compound  symmetry  case  theory  remark  result  expt.
corundum-type Ga₂O₃ (0001) surface  -  film thickness 13.4 Å  HSE06@PBE  -  theoretical band gap 4.53 eV  bulk Ga2O3 (α, corundum, R-3c): band gap 5.1 eV
PtSeS  -  two-dimensional (2D) nanosheet  GFN1-xTB (tight binding)  doubtful: the cell and its end members may not have kept one structure  energy of mixing from PtS2 and PtSe2 as such sheets -13.82 meV/atom  -
WGeSi  I4mm  (110) surface, 11.6 Å film  MACE-MPA-0 (machine-learned potential)  -  surface energy 1.50 J/m²  -
Ta3Nb3Sn2  Pmm2  -  GGA-PBEsol  -  theoretical band gap 0.00 eV  -
V₂NbBC₂  P3m1  -  GGA-PBE  -  density 6.310 g/cm³; mean distance to the nearest neighbour 2.133 Å; lattice constant a 3.061 Å; lattice constant c 7.448 Å; mean distance from C to its 6 nearest neighbours 2.136 Å; mean distance from B to its 6 nearest neighbours 2.211 Å  -
CoNiPt₆Si₈  Cm  -  r²SCAN  -  density 11.04 g/cm³; mean distance to the nearest neighbour 2.359 Å; lattice constant a 10.91 Å; lattice constant b 7.045 Å; lattice constant c 8.028 Å; β of the conventional cell 132.5 °  -
LiPt₃CdZn₃  P4̄m2  Ag_Li center, 1 in every 4 substituted  GGA-PBEsol  -  lattice constant a 3.810 Å; lattice constant c 8.109 Å; mean distance from the doped site to its 12 nearest neighbours 2.751 Å; change in volume per atom 1.203 %  -
Ni₃Sn₄ (110) surface  C2/m  film thickness 7.7 Å  MACE-MPA-0 (machine-learned potential)  -  surface energy 0.99 J/m²  -
TaWS₃Te  P3m1  neutral V_W center, 24-atom supercell  rev-vdW-DF2  doubtful  density of states within about 0.4 eV of the Fermi level 0.564 states/eV per atom  -
NiAs-type AuSn  -  neutral Bᵢ center, 32-atom supercell  GGA-PBE  -  largest shift of a host atom 1.036 Å  -
chalcopyrite MgSiAs₂ (110) surface  -  film thickness 8.4 Å  r²SCAN  -  electron affinity 4.33 eV  -
Ni₃Fe  -  (111) thin film, t ≈ 10 Å, outermost Ni atoms replaced with Pt  GGA-PBE  -  largest spin moment on one atom 2.976 μB  -
MgZnSi₂O₆  R3  neutral Zn_Mg center, 40-atom supercell  GGA-PBEsol  -  mean outward shift of the defect site's first shell of neighbours 0.014 Å; largest shift of a host atom 0.023 Å  -
HInO₂ (100) surface  Pmn2₁  film thickness 10.0 Å  r²SCAN  -  distance between the film's outermost nuclei 8.621 Å; shortest distance between two atoms 1.016 Å  -
SiGeS₄O₁₂  P1̄  -  SevenNet-l3i5 (machine-learned potential)  -  transverse speed of sound in a polycrystal 3.088 km/s; elastic Debye temperature 424.8 K  -
TaWMo (100) surface  I4mm  film thickness 6.4 Å  GGA-PBE  -  work function 3.64 eV  -